compound	case	theory	remark	result
unsupported 8-cation-layer ZrO2 (011) slab cleaved from the monoclinic P21/c phase	HF coverage of 1 per 38 Å² on each side	LDA on r2SCAN+rVV10 geometries	not checked against measurements; sensitive to the arrangement of H	magnitude of the vacuum-level step across the film 0.00 eV
unsupported 6-cation-layer HfO2 (001) slab cleaved from the monoclinic P21/c phase	HF coverage of 1 per 26 Å² on each side	HSE06 on r2SCAN+rVV10 geometries	not checked against measurements; sensitive to the arrangement of H	magnitude of the vacuum-level step across the film 0.00 eV; ionisation potential shift relative to the clean slab (measured from the bulk valence band maximum, averaged over the two faces) 0.12 eV